- CoNi3Si4 (space group R3), -2% biaxial strain in the (0001) plane: DFT (PBE) lattice strain Δd/d0 of the (0001) planes 1.922 %
- ordered Cd0.5Zn0.5S0.5Se0.5 (space group P3m1, No. 156), +2.4% biaxial strain in the (0001) plane: DFT (PBE) lattice strain Δd/d0 of the (0001) planes -1.651 %
- GeSb2Te4 (space group R-3m), +1.2% biaxial strain in the (0001) plane: DFT (PBEsol) lattice strain Δd/d0 of the (0001) planes -1.430 %
- ordered In0.5Ga0.5S0.5Se0.5 (space group P3m1, No. 156), +3.6% biaxial strain in the (0001) plane: PBE+D3(BJ) lattice strain Δd/d0 of the (0001) planes -2.577 %
- ScInN2 (space group P3m1), +3.6% biaxial strain in the (0001) plane: DFT (PBE) lattice strain Δd/d0 of the (0001) planes -5.467 %
- ordered MoS1.75Se0.25 (space group P3m1, No. 156), -1% biaxial strain in the (0001) plane: PBE+D3(BJ) lattice strain Δd/d0 of the (0001) planes 0.357 %
- cesium lead chloride (CsPbCl3) (space group R3m, No. 160), +1% biaxial strain in the (0001) plane: DFT (PBEsol) lattice strain Δd/d0 of the (0001) planes -1.492 %
- In5BN4P2 (space group P3m1, No. 156), +2% biaxial strain in the (0001) plane: DFT (PBEsol) lattice strain Δd/d0 of the (0001) planes -1.104 %
- ZnTiBi2 (space group P3m1, No. 156), +1.2% biaxial strain in the (0001) plane: DFT (PBE) lattice strain Δd/d0 of the (0001) planes -2.005 %
- Pb2ZrSnO6 (space group R3m, No. 160), -1.6% biaxial strain in the (0001) plane: DFT-LDA lattice strain Δd/d0 of the (0001) planes 1.455 %
- V2WNb2C5 (space group R-3m, No. 166), -1% biaxial strain in the (0001) plane: DFT (PBEsol) lattice strain Δd/d0 of the (0001) planes 0.920 %
- TaNb2N3 (space group P-6m2, No. 187), +1.5% biaxial strain in the (0001) plane: DFT (r2SCAN) lattice strain Δd/d0 of the (0001) planes -0.495 %